DFT results

According to LAK with a full core hole on r²SCAN geometries, an O atom (neighbours In at 2.16 Å (which has 6 O), In at 2.19 Å (6 O), In at 2.20 Å (6 O), In at 2.39 Å (5 O)) in indium zinc oxide (amorphous, 2 In per 1 Zn) (pristine structure from quench run 5, 1 eV line broadening, absolute energy scale set by the measured peak of ZnO) (remark: such values missed their lab check; a learned potential made the glass) has an O K-edge absorption threshold (taken at a cross-section of 0.25 Mb) of 531.02 eV, a centroid energy of the O K-edge absorption spectrum between 528 and 548 eV of 538.15 eV, an O K-edge NEXAFS peak position (1st of 3) of 532.6 eV, an E_peak (O K-edge XAS, 2nd of 3 peaks) of 537.3 eV and an energy of the 3rd of 3 absorption maxima at the oxygen K edge of 541.9 eV.
At the r²SCAN with a full core hole level, an O atom (of a hydroxyl; neighbours In at 2.24 Å (which has 6 O), In at 2.25 Å (6 O), In at 2.25 Å (5 O); H at 0.977 Å; 0.98 Å from the defect) at interstitial H (charge +1; as a hydroxyl; nearest metals In at 2.8 Å, In at 2.8 Å, Ga at 2.8 Å, In at 2.9 Å and Ga at 2.9 Å) in a-InGaZnO₄ at a low density of 4.75 g/cm³ (broadened by 1 eV, energy scale aligned to the experimental peak of ZnO) (remark: such values missed their lab check; a learned potential made the glass) shows an O K-edge absorption threshold (taken at a cross-section of 0.25 Mb) of 533.49 eV, a centroid energy of the O K-edge absorption spectrum between 528 and 548 eV of 539.05 eV, an O K-edge NEXAFS peak position (1st of 2) of 536.0 eV and an E_peak (O K-edge XAS, 2nd of 2 peaks) of 538.7 eV.
According to r²SCAN with half a core hole, an O atom (of a hydroxyl; neighbours Ga at 1.89 Å (which has 4 O), In at 2.33 Å (6 O), In at 2.35 Å (6 O); H at 1.003 Å; 1.0 Å from the defect) at interstitial H (charge +1; as a hydroxyl; nearest metals Ga at 2.3 Å, In at 2.4 Å, Ga at 2.6 Å, In at 3.0 Å and In at 3.4 Å) in indium gallium oxide (amorphous, 2 In per 1 Ga) (broadened by 1 eV, energy scale aligned to the experimental peak of ZnO) (remark: such values missed their lab check; a learned potential made the glass) has an O K-edge absorption threshold (taken at a cross-section of 0.25 Mb) of 533.81 eV, a centroid energy of the O K-edge absorption spectrum between 528 and 548 eV of 540.40 eV, an O K-edge NEXAFS peak position (1st of 3) of 535.5 eV, an E_peak (O K-edge XAS, 2nd of 3 peaks) of 537.7 eV and an energy of the 3rd of 3 absorption maxima at the oxygen K edge of 541.8 eV.
At the LAK with a full core hole on r²SCAN geometries level, an O atom (neighbours Ga at 1.79 Å (which has 4 O), Zn at 1.92 Å (3 O), Zn at 1.93 Å (4 O); 2.71 Å from the defect) at an O vacancy (charge 0; the missing O was bonded to 1 Ga and 2 Zn; nearest metals Ga at 1.6 Å, Zn at 1.6 Å, Zn at 1.7 Å, Zn at 3.2 Å and Ga at 3.3 Å) in gallium zinc oxide (amorphous, 1 Ga per 5 Zn) (broadened by 1 eV, energy scale aligned to the experimental peak of ZnO) (remark: such values missed their lab check; a learned potential made the glass) shows an O K-edge absorption threshold (taken at a cross-section of 0.25 Mb) of 531.89 eV, a centroid energy of the O K-edge absorption spectrum between 528 and 548 eV of 538.56 eV and a position of the only O K-edge absorption peak of 536.4 eV.
At the r²SCAN with half a core hole level, an O atom (neighbours Zn at 1.90 Å (which has 2 O), Zn at 1.96 Å (4 O), Zn at 2.03 Å (5 O), Zn at 2.08 Å (4 O); 2.83 Å from the defect) at an O vacancy (charge 0; the missing O was bonded to 1 In and 2 Zn; nearest metals Zn at 1.2 Å, In at 1.8 Å, Zn at 2.5 Å, Zn at 3.3 Å and Zn at 3.3 Å) in amorphous In-Ga-Zn oxide (In:Ga:Zn = 2:1:3) (1 eV broadening, energy scale calibrated to ZnO's measured peak) (remark: such values missed their lab check; a learned potential made the glass) shows an O K-edge absorption threshold (taken at a cross-section of 0.25 Mb) of 531.78 eV, a centroid energy of the O K-edge absorption spectrum between 528 and 548 eV of 538.57 eV, an O K-edge NEXAFS peak position (1st of 2) of 536.8 eV and an E_peak (O K-edge XAS, 2nd of 2 peaks) of 544.8 eV.